According to r2SCAN, a self-trapped hole in Ge2SiO6 [C2/c] has an energy gain of the trapped state over the delocalized state of 0.78 eV, a height of the level above the top of the valence band of 2.20 eV and a lattice distortion energy of 1.42 eV. At the r2SCAN+rVV10 level, the interchange of one P atom and one Sr atom in SrP [P$\bar{6}$2m, no. 189] (charge: 0) (remark: ends as another defect, in which an exchanged atom lies far from the site that it was given) shows an E$_{f}$ (close antisite pair) of 7.26 eV. According to HSE06, Ga on the Te site in gallium sesquitelluride (Ga$_{2}$Te$_{3}$) [Cc, no. 9] (4a (0.13, 0.42, 0.36)) (remark: further charges may be stable) has a (+/-) thermodynamic transition level above the valence band edge of 0.68 eV and a (+/-) thermodynamic transition level below the conduction band edge of 0.67 eV. According to r2SCAN+rVV10, the (013) surface of O$_{2}$PdF$_{5}$ [P1, no. 1] (top layer F (out of O$_{2}$PdF$_{5}$), then O$_{2}$PdF$_{4}$ (out of O$_{2}$PdF$_{5}$) and O$_{2}$PdF$_{5}$) has a WF of 8.85 eV. According to r2SCAN+rVV10, the (31$\bar{1}$) surface of C$_{6}$H$_{8}$MnO$_{4}$ [C2/c, no. 15] (top layer H (out of HCO), then O (out of H$_{2}$O), H, H (out of HC), C (out of HC), 2 H (out of H$_{2}$O), C, H, CO (out of HCO) and MnHC$_{2}$, from the bulk band edges) has an electron affinity χ of 2.30 eV. According to HSE06, F interstitial migration in rock salt magnesium monoxide (1+ charge state) (remark: At the highest saddle the closed shell isn't the lowest electronic state; this method missed its lab check) has a ΔE$_{m}$ for three-dimensional migration of 3.26 eV. According to r2SCAN, Zn$_{4}$CdS$_{5}$ [P3m1, no. 156] has an E above hull of 23 meV per atom, a cohesive energy of 3.10 eV atom⁻¹ and a D$_{calc}$ of 4.29 g/cm3. According to r2SCAN+U, the (01-1) surface of CoMnV4O12 [P1] (ending in 2 O over MnV2O2, from the bulk band edges) has an E$_{vac}$ − E$_{VBM}$ of 7.51 eV. According to r2SCAN, the (100) surface of Al$_{4}$Pt$_{4}$Sr$_{3}$ [I$\bar{4}$3m, no. 217] (top layer 2 Pt, then 2 Al) has a WF of 3.96 eV. At the r2SCAN level, the (13$\bar{2}$) surface of Ga$_{3}$Sc$_{5}$ [C2/m, no. 12] (top layer Sc, then ScGa) shows a WF of 3.49 eV. According to r2SCAN, the (10-1) surface of SrCa2YS4 [P2/m] (ending in CaYS2 over SrCaS2) has a WF of 1.95 eV. At the r2SCAN with HSE06 band edges level, interstitial O in Sn$_{2}$TiO$_{4}$ [P4$_{2}$/mbc, no. 135] (remark: further charges may be stable) shows a (0/2-) thermodynamic transition level above the valence band edge of 1.04 eV and a (0/2-) thermodynamic transition level below the conduction band edge of 0.92 eV. At the HSE06 level, the (10$\bar{1}$) surface of calcium metatantalate (CaTa$_{2}$O$_{6}$) [C2/m, no. 12] (top layer O, then O and TaO, from the bulk band edges) shows an E$_{vac}$ − E$_{VBM}$ of 8.27 eV. According to r2SCAN, a vacancy of Si next to interstitial O in zinc-blende SiGe [F-43m] (an ordered alloy) (remark: v_Si–O_i(-2) can rearrange into a lower defect) has a binding energy of the complex ((V$_{\mathrm{Si}}$-O$_{\mathrm{i}}$)$^{2-}$ from V$_{\mathrm{Si}}^{2-}$ + O$_{\mathrm{i}}^{0}$, > 0 is attractive) of 0.97 eV. According to r2SCAN with HSE06 band edges, a substitutional Nb impurity at the W site in W$_{2}$Sr$_{3}$O$_{9}$ [C2/c, no. 15] (remark: further charges may be stable) has a ZPL energy for electron capture by the 0 charge state of 3.32 eV, a lattice relaxation energy for electron capture by the 0 charge state of 1.43 eV, a mean energy of the phonons coupled to electron capture by a center of charge 0 of 55 meV, a lower bound on the Huang–Rhys factor S for electron capture in charge state 0 of 26.1, a classical barrier height E$_{b}$ for radiationless electron capture at defect charge 0 of 0.63 eV and a PL peak position for radiative electron capture by the 0 charge state of 1.89 eV. According to DD-RSH-CAM, S on the Hg site in Cd$_{2}$HgS$_{3}$ [Cmc2$_{1}$, no. 36] has a (-/2-) thermodynamic transition level above the valence band edge of 1.95 eV and a (-/2-) thermodynamic transition level below the conduction band edge of 0.11 eV. According to r2SCAN with HSE06 band edges, a substitutional F impurity at the O site in Cu$_{2}$CaO$_{4}$ [I4$_{1}$/a, no. 88] (μ$_{i}$ fixed by the host's decomposition phases) has a formation energy with the Fermi level at midgap of 0.74 eV. According to r2SCAN, a random alloy of Gd0.625Y0.375TaO4 [C2/c] has a cell volume per atom of 12.5 Å³/atom. According to r2SCAN with HSE06 band edges, Ho on Sr's site in Sr6TiO8 [Fm-3m] (remark: further charges may be stable) has an unpaired electron count excluding 4f shells at charge +1 of 0.00 and an unpaired electron count excluding 4f shells at charge 0 of 1. According to r2SCAN, AlZn$_{2}$CuSe$_{4}$ [I$\bar{4}$2m, no. 121] has an E above hull of 0.0 meV per atom, a cohesive energy of 3.37 eV atom⁻¹ and a D$_{calc}$ of 5.03 g/cm3. At the HSE06 level, the (001) surface of Ba2TeSe5 [Cm] (ending in Te over BaSe2, from the bulk band edges) shows an electron affinity χ of 3.56 eV. At the r2SCAN level, the (001) surface of V$_{2}$Ti$_{2}$C$_{3}$ [C2/m, no. 12] (top layer V, then C) shows a WF of 3.65 eV. At the r2SCAN+rVV10 level, the (0001) surface of Mo2TeSe2S [P3m1] (ending in S over Mo, S and Te) shows a WF of 5.14 eV. According to r2SCAN with HSE06 band edges, interstitial Dy in rhombohedral dysprosium oxide fluoride has an unpaired electron count excluding 4f shells at charge +3 of 0.00, an unpaired electron count excluding 4f shells at charge +2 of 1, an unpaired electron count excluding 4f shells at charge +1 of 2, an unpaired electron count excluding 4f shells at charge 0 of 1 and an unpaired electron count excluding 4f shells at charge -1 of 0.00. According to r2SCAN, the (100) surface of Gd$_{2}$GeO$_{5}$ [P2$_{1}$/c, no. 14] (top layer 2 O, then Gd) has an energy of occupied surface states above the valence band maximum of 0.29 eV and a half the trace of the surface stress tensor (tensile positive) of 0.9 N/m. According to HSE06, In4Se3S [Pmn21] has a calculated 1L band gap of 2.02 eV. At the r2SCAN level, a single gold impurity atom in Pd$_{3}$NiSi$_{4}$ [P2$_{1}$/m, no. 11] (remark: it replaces Ni; with a chemical potential of -1.05 eV for the replaced atom) shows a solution energy E$_{sol}$ (elemental solute reference) of 0.32 eV. At the r2SCAN+rVV10 with HSE06 band edges level, Bi on the Ac site in Bi$_{3}$AcS$_{6}$ [P2$_{1}$/m, no. 11] (growth conditions giving the lowest defect formation energy) (remark: further charges may be stable) shows a formation energy with the Fermi level at midgap of 0.14 eV. At the r2SCAN level, U2PtC2 [I4/mmm] shows a cell volume per atom of 15.9 Å³/atom. At the r2SCAN with HSE06 band edges level, interstitial Se in Cu$_{3}$PSe$_{3}$S [Cm, no. 8] (growth conditions giving the lowest defect formation energy) shows a formation energy with the Fermi level at midgap of 2.39 eV. At the r2SCAN+rVV10 with HSE06 band edges level, H in an interstitial position in Sc$_{2}$NdNa$_{3}$Te$_{6}$ [C2/m, no. 12] (growth conditions giving the lowest defect formation energy) (remark: further charges may be stable) shows a formation energy with the Fermi level at midgap of 1.72 eV. According to r2SCAN+rVV10 with HSE06 band edges, interstitial S in PdGeS$_{3}$ [C2/m, no. 12] (remark: further charges may be stable) has a (2+/0) thermodynamic transition level above the valence band edge of 0.31 eV, a (2+/0) thermodynamic transition level below the conduction band edge of 1.91 eV, a (0/2-) thermodynamic transition level above the valence band edge of 2.10 eV and a (0/2-) thermodynamic transition level below the conduction band edge of 0.13 eV.